Crystal, Case, Functional, Remark, Result
clean Ru(0001), "reaction MoO2Cl2 → MoO2Cl* + Cl* at a full inhibitor layer of acetylacetone (enol) (bound by Hacac → C5H7O2* + ½ H2; 2.5 per nm²), 1.57 nm² periodic slab model", optB88-vdW//r2SCAN+rVV10, not checked against measurements; other bonds change too, ΔE_rxn (separated reactants → adsorbed products) -0.89 eV
acac_ad + H2O2_ad → Hacac_ad + OOH_ad on the (111) surface of Rh, "Hacac: acetylacetone (enol), acac: acetylacetonate", optB88-vdW//rev-vdW-DF2, not checked against measurements; a bond is so stretched that an adsorbate may be little more than its pieces, reaction energy with each species adsorbed separately -0.13 eV
scission of surface-bound CH3C(O)2CC(C)O into surface-bound CH3C(O)O and CC(C)O on Mo(110), -, RPBE//rev-vdW-DF2, not checked against measurements, reaction energy with each species adsorbed separately -0.05 eV